Calculated properties

- FeCo$_{2}$Ni$_{2}$(110) surface [#107], 3.5 Å film: PET-OMat-S (machine-learned potential) surface formation energy 2.45 J m⁻²
- MgGa$_{12}$(001) surface [#204], 3.9 Å film: PBEsol surface formation energy 0.69 J m⁻²
- AlSb(100) surface [#136], 18.7 Å film: PBEsol surface formation energy 0.40 J m⁻²
- Ta$_{5}$Nb$_{4}$Pd(101) surface [#123], 12.8 Å film: PBEsol surface formation energy 2.77 J m⁻²
- Hf$_{2}$Rh$_{2}$In(100) surface [#127], 7.5 Å film: N12 (remark: doubtful: it includes the strain energy of another functional's geometry) surface formation energy 1.94 J m⁻²
- VNi$_{5}$(110) surface [#12], 12.5 Å film: SevenNet-l3i5 (machine-learned potential) surface formation energy 2.41 J m⁻²
- Rh$_{3}$Pt(0001) surface [#194], 6.6 Å film: HSE06 (remark: doubtful: it includes the strain energy of another functional's geometry) surface formation energy 1.90 J m⁻²
- K$_{2}$Pd$_{2}$CoS$_{4}$(110) surface [#69], 5.3 Å film: PBEsol+SOC (remark: doubtful: it includes the strain energy of another functional's geometry) surface formation energy 0.76 J m⁻²
- Pd$_{5}$Au$_{2}$Te(100) surface [#139], 6.1 Å film: HSE06 (remark: doubtful: it includes the strain energy of another functional's geometry) surface formation energy 1.07 J m⁻²
- MgYSc$_{2}$Zn$_{4}$(10$\bar{1}$0) surface [#166], 5.4 Å film: r2SCAN surface formation energy 1.24 J m⁻²
- Rb$_{2}$NaP(10$\bar{1}$0) surface [#194], 18.2 Å film: PBEsol surface formation energy 0.43 J m⁻²
- LaNiCuSi$_{2}$(100) surface [#119], 8.2 Å film: rev-vdW-DF2 (remark: doubtful: it includes the strain energy of another functional's geometry) surface formation energy 1.68 J m⁻²